DFT results

Crystal  Case  Functional  Mo–O distance in the transition state, breaking bond [Å]  Magnitude of the imaginary frequency at the transition state in the rigid-slab approximation [cm^-1]  net Bader charge of the adsorbate at the transition state [e]  E$_{ZPE}$(TS) − E$_{ZPE}$(IS) [eV]
reaction MoO2(acac)* → MoO(acac)* + O* on Mo(321)  acac: acetylacetonate  rev-vdW-DF2  2.62  139  -2.73  -0.02